Simulation summary

Crystal & Case & Method & Remark & Energy of mixing from PbO and PbS as such sheets [meV/atom] \\
\hline
Pb$_{4}$SO$_{3}$ & nanosheet & SevenNet-l3i5 (machine-learned potential) & doubtful: the cell and its end members may not have kept one structure & 100.7 \\
Pb2SO & sheet & LAK & doubtful: it includes the strain energy of another functional's geometry & 306.8 \\